ordered Mg0.2Zn0.8O [I-4, No. 82], -2% biaxial strain parallel to (001) | PBEsol | m_h* (harmonic average over directions) 0.563 m_e | strain-induced change in total energy 3.222 meV per atom | mean biaxial stress (tension positive) -2.139 GPa
orthorhombic O4SnW, +1.2% biaxial strain parallel to (010) | PBEsol (remark: doubtful) | m_h* (harmonic average over directions) 2.193 m_e
AlAs7Ga6 [R3m, No. 160] | PBEsol | m_h* (harmonic average over directions) 0.087 m_e
GeSi7C8 [Pm] | PBEsol | m_h* (harmonic average over directions) 0.689 m_e | Hill shear modulus 180.8 GPa | VRH-averaged elastic modulus E 424.7 GPa | ν_H 0.175 | empirical Vickers hardness estimate 27.29 GPa
C3GeSi2 [P63mc, No. 186], -2.4% (11-20) biaxial strain, out-of-plane dimension fixed | PBE | m_h* (harmonic average over directions) 0.596 m_e | strain-induced change in total energy 21.89 meV per atom | mean biaxial stress (tension positive) -13.73 GPa
CaCdAsI [Pmm2], at 1 GPa | GLLB-SC (remark: doubtful) | m_h* (harmonic average over directions) 1.848 m_e
BiFeO6PbTi [Imm2, No. 44], -1.5% (100) biaxial strain, out-of-plane dimension fixed | r2SCAN | m_h* (harmonic average over directions) 0.512 m_e | maximum site-projected spin moment 4.020 Bohr magnetons | strain-induced change in total energy 4.971 meV per atom | mean biaxial stress (tension positive) -3.609 GPa
ordered W0.5Mo0.5S0.25Se1.75 [P3m1, No. 156], -0.5% biaxial strain parallel to (0001) | PBE+D3(BJ) | m_h* (harmonic average over directions) 1.038 m_e | strain-induced change in total energy 0.792 meV per atom | mean biaxial stress (tension positive) -1.191 GPa
ordered Hf0.25Zr0.25Ti0.5O2 [Cm, No. 8] | GLLB-SC (remark: doubtful) | m_h* (harmonic average over directions) 6.069 m_e
Al2As3Ga [I-4m2, No. 119], +2% biaxial strain parallel to (110) | LDA | m_h* (harmonic average over directions) 0.161 m_e | strain-induced change in total energy 6.063 meV per atom | mean biaxial stress (tension positive) 2.140 GPa
AlBIn2N4 [Cm, No. 8] | vdW-DF2 | m_h* (harmonic average over directions) 1.254 m_e
Al2Ge4O11 [P-1, No. 2], +1% strain applied along the [010] axis | r²SCAN+D3(BJ) | m_h* (harmonic average over directions) 3.340 m_e | strain-induced change in total energy 0.383 meV per atom | σ_uniaxial (tensile > 0) 1.118 GPa